| Crystal | Space group | Theory | ΔH<sub>f</sub> [eV atom⁻¹] |
|---|---|---|---|
| Ta2W2Ru | I4/mmm | LAK | -0.27 |